GdNiSi in P4/nmm
functional: DFT-PBEsol
magnetization M: 2.49 μB per atom

ordered W$_{0.5}$Mo$_{0.5}$SeTe in Cm, atomically thin sheet, 1 monolayer
functional: HSE06@PBE
E$_{vac}$ − E$_{VBM}$: 5.02 eV